## ordered Mg0.25Zn0.25Cd0.5S0.75Se0.25 in Cm
PET-OMAD-S (machine-learned potential) results
aggregate shear-wave velocity V_S: 2.089 km/s
Debye temperature from elastic constants: 244.3 K

## ordered PbSe0.75Te0.25 in R3m
PBEsol results
E_f: -0.3 eV/atom

## Ti6O in P-31m, +1% uniaxial strain along [11-20]
CHGNet 0.3.0 (machine-learned potential) results
lowest q = 0 optical phonon frequency ν_opt (minus sign if imaginary): -126.6 1/cm

## MgGeP2 in I-42d, +0.75% shear strain between [100] and [001]
HSE06 results
computed smallest direct gap: 2.103 eV
E(ε) − E(0): 0.196 meV/atom
shearing stress: 0.379 GPa
experimental value: unstrained MgGeP2 (sphalerite, F-43m): band gap 2.0 eV